compound & space group & system & theory & remark & result \\
\hline
CdHgZn2Te4 & I-4 & +1.5% strain applied along the [110] axis & Stillinger-Weber (force field) & - & energy relative to the unstrained structure 1.022 meV per atom; stress along the uniaxial loading direction (positive for tension) 0.730 GPa \\
SnGe2Si7 & R3m & +2.25% biaxial (0001) strain at constant perpendicular cell length & PBE & - & energy relative to the unstrained structure 12.46 meV per atom; mean in-plane stress (negative in compression) 3.821 GPa \\
Ta2Mo4CN5 & P3m1 & under biaxial strain of -1% in the (0001) plane & MACE-MPA-0 (machine-learned potential) & - & energy relative to the unstrained structure 4.279 meV per atom; mean in-plane stress (negative in compression) -6.736 GPa \\
NbSiC2 & P3m1 & under biaxial strain of +1% in the (0001) plane & PBE & - & energy relative to the unstrained structure 2.560 meV per atom; mean in-plane stress (negative in compression) 3.780 GPa \\
ZnCdHfGeO6 & R3 & +2.25% biaxial strain in the (0001) plane & PBE & - & energy relative to the unstrained structure 12.19 meV per atom; mean in-plane stress (negative in compression) 7.573 GPa \\
RbCdF3 & Pm-3m & under biaxial strain of -0.75% in the (110) plane & RPBE & - & energy relative to the unstrained structure 0.659 meV per atom; mean in-plane stress (negative in compression) -0.583 GPa \\
Hg3Zn2Se2Te3 & R3m & -2.4% uniaxial strain along [11-20] & PET-OMAD-S (machine-learned potential) & - & energy relative to the unstrained structure 2.382 meV per atom; stress along the uniaxial loading direction (positive for tension) -1.026 GPa \\
Cu2ZnSnS4 & I-42m & -3% uniaxial strain along [001] & MACE-MPA-0 (machine-learned potential) & - & energy relative to the unstrained structure 2.274 meV per atom; stress along the uniaxial loading direction (positive for tension) -1.172 GPa \\
CdZn5S6 & P3m1 & under biaxial strain of +3% in the (0001) plane & PBEsol & - & energy relative to the unstrained structure 14.53 meV per atom; mean in-plane stress (negative in compression) 3.847 GPa \\
Ti5Mo2C3N4 & Cm & +3% biaxial strain in the (001) plane, other dimensions held & MACE-MPA-0 (machine-learned potential) & - & energy relative to the unstrained structure 36.37 meV per atom; mean in-plane stress (negative in compression) 17.81 GPa \\
4H-SiC & P6_3mc & under biaxial strain of +1.2% in the (0001) plane & non-SCC DFTB (tight binding) & - & energy relative to the unstrained structure 4.718 meV per atom; mean in-plane stress (negative in compression) 5.671 GPa \\
Ca3CTe & Pm-3m & -2.25% uniaxial strain along [001], other dimensions held & TPSS & - & energy relative to the unstrained structure 4.305 meV per atom; stress along the uniaxial loading direction (positive for tension) -2.418 GPa \\
Au4PbBi & F-43m & +1.6% biaxial strain in the (001) plane, other dimensions held & PBE & doubtful & energy relative to the unstrained structure 6.046 meV per atom \\
Cd2InVO6 & C2/m & +2% strain along [001], no Poisson relaxation & PBEsol & - & energy relative to the unstrained structure 4.500 meV per atom; stress along the uniaxial loading direction (positive for tension) 6.397 GPa \\
cubic BaTiO3 & Pm-3m & +2.4% biaxial strain in the (110) plane, other dimensions held & CHGNet 0.3.0 (machine-learned potential) & - & energy relative to the unstrained structure 17.22 meV per atom; mean in-plane stress (negative in compression) 8.287 GPa \\
VCoNiSi3 & R3m & +3.6% strain along [0001], no Poisson relaxation & PET-OMat-S (machine-learned potential) & - & energy relative to the unstrained structure 12.93 meV per atom; stress along the uniaxial loading direction (positive for tension) 8.348 GPa \\
Mg2GeSiN4 & Pc & +1.5% strain applied along the [100] axis & LDA & - & energy relative to the unstrained structure 2.009 meV per atom; stress along the uniaxial loading direction (positive for tension) 4.059 GPa \\
CuPt-type InGaP2 & - & under biaxial strain of +2% in the (0001) plane & GFN1-xTB (tight binding) & - & energy relative to the unstrained structure 7.905 meV per atom; mean in-plane stress (negative in compression) 2.558 GPa \\
MoGeSi & I4mm & +1.5% strain along [001], no Poisson relaxation & MACE-MPA-0 (machine-learned potential) & - & energy relative to the unstrained structure 3.646 meV per atom; stress along the uniaxial loading direction (positive for tension) 5.261 GPa \\
Ti3MoN2 & Imm2 & under biaxial strain of -1% in the (100) plane & PBEsol & - & energy relative to the unstrained structure 2.304 meV per atom; mean in-plane stress (negative in compression) -2.997 GPa \\
C54 TiSi2 & Fddd & -1% strain applied along the [001] axis & MACE-MPA-0 (machine-learned potential) & - & energy relative to the unstrained structure 1.492 meV per atom; stress along the uniaxial loading direction (positive for tension) -3.417 GPa \\
MgZnO2 & R3m & under biaxial strain of -1.5% in the (10-10) plane & PBEsol & - & energy relative to the unstrained structure 3.287 meV per atom; mean in-plane stress (negative in compression) -2.834 GPa \\
In2GaAs3 & I-4m2 & under biaxial strain of +3% in the (001) plane & PBEsol & - & energy relative to the unstrained structure 11.01 meV per atom; mean in-plane stress (negative in compression) 2.201 GPa \\
Na2In2GeS6 & Cc & +2.25% uniaxial strain along [100] & PET-OMAD-S (machine-learned potential) & - & energy relative to the unstrained structure 0.557 meV per atom; stress along the uniaxial loading direction (positive for tension) 0.361 GPa \\
MgCdZn2O4 & P3m1 & +2.25% biaxial strain in the (11-20) plane & SevenNet-l3i5 (machine-learned potential) & - & energy relative to the unstrained structure 7.129 meV per atom; mean in-plane stress (negative in compression) 3.863 GPa \\
NbV & Cmmm & under biaxial strain of +2.4% in the (010) plane & MACE-MPA-0 (machine-learned potential) & - & energy relative to the unstrained structure 9.297 meV per atom; mean in-plane stress (negative in compression) 3.447 GPa \\
ZrO2 & P4_2/nmc & +2.4% strain applied along the [110] axis & MACE-MPA-0 (machine-learned potential) & - & energy relative to the unstrained structure 7.961 meV per atom; stress along the uniaxial loading direction (positive for tension) 9.021 GPa \\
ScCu2InS4 & I-4 & +1.5% biaxial (100) strain at constant perpendicular cell length & PBEsol & - & energy relative to the unstrained structure 4.169 meV per atom; mean in-plane stress (negative in compression) 2.317 GPa \\
Sr2ZnBi2 & Ibam & +2.4% strain applied along the [001] axis & r2SCAN & - & energy relative to the unstrained structure 2.947 meV per atom; stress along the uniaxial loading direction (positive for tension) 1.184 GPa \\
HfVSe4 & Cmmm & +3% strain applied along the [100] axis & PET-OMat-S (machine-learned potential) & - & energy relative to the unstrained structure 7.251 meV per atom; stress along the uniaxial loading direction (positive for tension) 3.222 GPa \\
VTa2NbC4 & Pmm2 & -2.25% uniaxial strain along [100] & r2SCAN & - & energy relative to the unstrained structure 8.882 meV per atom; stress along the uniaxial loading direction (positive for tension) -11.45 GPa \\
GaFeO3 & R-3 & -4.5% strain along [1-100], no Poisson relaxation & PET-OMat-S (machine-learned potential) & - & energy relative to the unstrained structure 23.58 meV per atom; stress along the uniaxial loading direction (positive for tension) -17.01 GPa \\